1. monoclinic zirconia, N_O, on the O site with 3 Zr neighbours at a mean 2.09 Å, net spin 1 μB at charge +4 and 0 μB at charge +3, in a metastable form at charge +3: DFT (r2SCAN) (remark: it has rearranged away from the named sites; one charge is never the lowest (negative U); such energies were too low in their lab check) vertical emission energy if radiative (electron capture at charge +4) 1.49 eV
2. the reaction TiN(s) + Ti(CH3CH(CH3)O)4(g) → 2 TiO2(s) + 5 C(s) + 1/2 N2(g) + 7 CH4(g): r2SCAN+rVV10//rev-vdW-DF2 (remark: this method missed its lab check, putting depositions too far uphill) electronic reaction energy -5.59 eV, reaction free energy with each gas at 1 bar (200 °C) -9.96 eV, reaction free energy with each gas at 1 bar (300 °C) -10.73 eV, reaction free energy with each gas at 1 bar (400 °C) -11.49 eV
3. regular Si-Si bond with added H and F near the interface of SiO2 on Si0.75Ge0.25(001) strained to Si, 1.6 Å into the Si0.75Ge0.25 from interface 1: DFT (r2SCAN) (remark: one site in one model; shallow levels aren't counted; its depth differs with its charge) stable charge across the gap of Si0.75Ge0.25 0.00 e
4. amorphous In2O3, In atom (bonded to 6 O; 3.74 Å from the defect) at an O vacancy (charge +2; the missing O was bonded to 4 In; nearest metals In at 2.1 Å, In at 2.3 Å, In at 2.6 Å, In at 2.7 Å and In at 3.3 Å): LAK on r2SCAN geometries (remark: such values missed their lab check, which had only other elements; a learned potential made the glass) quadrupole coupling C_Q of ¹¹⁵In 171 MHz